Computed values

r²SCAN+rVV10 gives YGaTe₂ in R3̄m, #166 a bulk elastic modulus of 35 GPa.